Simulation summary

Q: What does LAK on r2SCAN geometries give for an O atom (bonded to 1 In and 2 Ga; 3.71 Å from the defect) at an O vacancy holding one H (charge -1; as H on metal; the missing O was bonded to 1 In and 2 Ga; nearest metals Ga at 1.9 Å, In at 2.5 Å, Ga at 2.7 Å, In at 3.0 Å and In at 3.6 Å) in amorphous indium gallium zinc oxide with an atomic ratio of In:Ga:Zn = 1:2:1 (remark: such values missed their lab check; a learned potential made the glass; metals trap two of the electrons, and in HSE06 such forms are almost never as stable as charge +1; includes a lasting rearrangement of the glass)?
A: The quadrupole coupling C_Q of ¹⁷O is 4.75 MHz.

Q: What does r2SCAN ΔSCF on r2SCAN+rVV10 geometries give for a C atom (bonded to 3 H and Al; C-Al 1.96 Å) of intact adsorbed AlMe2Cl on amorphous HfO2 surface at a coverage of 6.7 OH per nm² (surface concentration Γ = 0.84 nm⁻²) (remark: its lab check passed, but had no case like this; one small patch, and a learned potential made the glass)?
A: The core-level C 1s binding energy (from the vacuum level of the adsorbate-free surface, calibrated to one measured line) is 287.54 eV.

Task: estimate the r2SCAN result for monoclinic (P21/c) ZrO2 with Y on 6.25% of the cation sites and compensating vacancies on 1.56% of the O sites (clamped to the polar phase's (001) plane at -2% biaxial strain, in its own lowest orientation, one quasi-random Zr30Y2O63 cell) (remark: not checked against measurements).
Answer: energy relative to the polar Pca21 film -26.0 meV per formula unit

Q: What does binary-encounter-Bethe (BEB) theory on Hartree-Fock orbitals with an ωB97M-V threshold give for gaseous SnMeF3 (name: trifluoro(methyl)tin) (remark: not checked against measurements)?
A: The electron-impact ionization rate coefficient (Maxwellian electrons, kT = 2 eV) is 2.9e-17 m³/s, the electron-impact ionization rate coefficient (Maxwellian electrons, kT = 3 eV) is 4.2e-16 m³/s, the electron-impact ionization rate coefficient (Maxwellian electrons, kT = 5 eV) is 4.6e-15 m³/s and the electron-impact ionization rate coefficient (Maxwellian electrons, kT = 10 eV) is 3.6e-14 m³/s.